* orthorhombic VRuIrPt (space group Pmmm): r2SCAN volume-normalized absorption cross section of a small nanosphere in water (400–700 nm) 6.1 μm²/μm³, volume-normalized absorption cross section of a small nanosphere in water (700–1350 nm) 2.2 μm²/μm³
* monoclinic Y11Ni4Ge6 (space group C2/m): r2SCAN average atomic basin volume of yttrium from Bader analysis 17.8 Å3, average atomic basin volume of nickel from Bader analysis 19.8 Å3, average atomic basin volume of germanium from Bader analysis 33.1 Å3